{"compound": "K2ZnGeSe4", "space_group": "I-42m", "method": "r²SCAN", "density [g/cm³]": 4.18, "energy above the convex hull of competing phases [meV/atom]": 6, "atomisation energy per atom [eV atom⁻¹]": 3.12}
{"compound": "Ca5Sm2Rh", "space_group": "No. 12", "method": "GGA-PBEsol", "density [g/cm³]": 3.48, "DOS(EF) [per eV per atom]": 1.08}
{"compound": "TlAgBi2SnS5", "space_group": "No. 160", "method": "r²SCAN", "density [g/cm³]": 6.74, "energy above the convex hull of competing phases [meV/atom]": 31, "atomisation energy per atom [eV atom⁻¹]": 3.15}
{"compound": "HgAlSbTe", "space_group": "Pmm2", "method": "r²SCAN", "density [g/cm³]": 6.11, "atomisation energy per atom [eV atom⁻¹]": 2.42}
{"compound": "Re4Al3", "space_group": "P4/nmm", "method": "r²SCAN", "density [g/cm³]": 13.87, "energy above the convex hull of competing phases [meV/atom]": 9, "atomisation energy per atom [eV atom⁻¹]": 6.18, "DOS(EF) [per eV per atom]": 0.29}
{"compound": "FeCoNi2", "space_group": "No. 63", "method": "r²SCAN", "density [g/cm³]": 8.92, "energy above the convex hull of competing phases [meV/atom]": 41, "atomisation energy per atom [eV atom⁻¹]": 4.74}
{"compound": "CsAg2TaTe4", "space_group": "Pna21", "method": "r²SCAN", "density [g/cm³]": 5.81, "atomisation energy per atom [eV atom⁻¹]": 3.50}
{"compound": "MgTaVCoIr2Sb3", "space_group": "No. 8", "method": "r²SCAN", "density [g/cm³]": 10.55, "energy above the convex hull of competing phases [meV/atom]": 14, "atomisation energy per atom [eV atom⁻¹]": 5.05}
{"compound": "potassium", "space_group": "No. 194", "lab value": "K (Im-3m): density = 860 kg/m³, or 0.86 g/cm³ (at STP), cohesive energy = 90.1 kJ/mol", "method": "r²SCAN", "density [g/cm³]": 0.85, "energy above the convex hull of competing phases [meV/atom]": 0, "atomisation energy per atom [eV atom⁻¹]": 0.85, "DOS(EF) [per eV per atom]": 0.74}
{"compound": "calcium metaniobate", "space_group": "No. 12", "lab value": "CaNb2O6 (orthorhombic, Pbcn): density = 4.7 g/cm³ (single crystal, directly measured, not X-ray, direct density measurement)", "method": "r²SCAN", "density [g/cm³]": 4.31, "energy above the convex hull of competing phases [meV/atom]": 16, "atomisation energy per atom [eV atom⁻¹]": 6.65}
{"compound": "YThB5", "space_group": "No. 14", "method": "r²SCAN", "density [g/cm³]": 6.87, "energy above the convex hull of competing phases [meV/atom]": 5, "atomisation energy per atom [eV atom⁻¹]": 6.48, "DOS(EF) [per eV per atom]": 0.18}
{"compound": "Th2CO2", "space_group": "No. 164", "method": "r²SCAN", "density [g/cm³]": 10.11, "energy above the convex hull of competing phases [meV/atom]": 47, "atomisation energy per atom [eV atom⁻¹]": 7.68}
{"compound": "PtGeS", "space_group": "No. 198", "method": "r2SCAN+rVV10", "density [g/cm³]": 9.79, "energy above the convex hull of competing phases [meV/atom]": 18, "atomisation energy per atom [eV atom⁻¹]": 5.09}
{"compound": "Ga6O3N4", "space_group": "No. 44", "method": "r²SCAN", "density [g/cm³]": 5.34, "energy above the convex hull of competing phases [meV/atom]": 67, "atomisation energy per atom [eV atom⁻¹]": 4.58}
{"compound": "RbBiO3", "space_group": "Pm-3m", "method": "r²SCAN", "density [g/cm³]": 7.43, "energy above the convex hull of competing phases [meV/atom]": 86, "atomisation energy per atom [eV atom⁻¹]": 3.49, "DOS(EF) [per eV per atom]": 0.45}
{"compound": "Sn(NH3)BrCl", "space_group": "No. 1", "method": "rev-vdW-DF2", "density [g/cm³]": 3.29, "energy above the convex hull of competing phases [meV/atom]": -5}
{"compound": "HfGeSi", "space_group": "No. 63", "method": "r2SCAN+rVV10", "density [g/cm³]": 9.18, "energy above the convex hull of competing phases [meV/atom]": 35, "atomisation energy per atom [eV atom⁻¹]": 5.74, "DOS(EF) [per eV per atom]": 0.21}
{"compound": "LiPd2Al4", "space_group": "No. 166", "method": "r²SCAN", "density [g/cm³]": 5.05, "energy above the convex hull of competing phases [meV/atom]": -2, "DOS(EF) [per eV per atom]": 0.29}
{"compound": "ScMgB4", "space_group": "No. 51", "method": "r²SCAN", "density [g/cm³]": 3.18, "energy above the convex hull of competing phases [meV/atom]": -7, "atomisation energy per atom [eV atom⁻¹]": 5.64, "DOS(EF) [per eV per atom]": 0.14}
{"compound": "Ti3CdN", "space_group": "Pm-3m", "method": "r²SCAN", "density [g/cm³]": 6.19, "energy above the convex hull of competing phases [meV/atom]": 8, "atomisation energy per atom [eV atom⁻¹]": 4.88, "DOS(EF) [per eV per atom]": 0.61}
{"compound": "ordered MgSn0.5Ge0.5N2", "space_group": "No. 31", "method": "r²SCAN", "density [g/cm³]": 4.82, "energy above the convex hull of competing phases [meV/atom]": 19, "atomisation energy per atom [eV atom⁻¹]": 4.31}
{"compound": "BaAuSbTe3", "space_group": "P21/c", "method": "r²SCAN", "density [g/cm³]": 6.98, "energy above the convex hull of competing phases [meV/atom]": 53, "atomisation energy per atom [eV atom⁻¹]": 3.21}
{"compound": "ordered PbZr0.75Ti0.25O3", "space_group": "No. 107", "method": "r²SCAN", "density [g/cm³]": 7.85, "energy above the convex hull of competing phases [meV/atom]": 40, "atomisation energy per atom [eV atom⁻¹]": 6.01}
{"compound": "TaPdPt2", "space_group": "No. 11", "method": "r²SCAN", "density [g/cm³]": 18.23, "energy above the convex hull of competing phases [meV/atom]": -39, "atomisation energy per atom [eV atom⁻¹]": 6.58, "DOS(EF) [per eV per atom]": 0.30}